Simulation summary

Measurements on SiC (4H, P63mc) find an electron affinity of 3.2 eV. When a sheet of SiC (P-6m2) (3 layers) is calculated with r²SCAN+rVV10, the electron affinity is 3.1 eV.

When a nanosheet of CdTeMoO6 (P-421m) (1-layer slab) is calculated with r2SCAN, the electron affinity is 4.8 eV.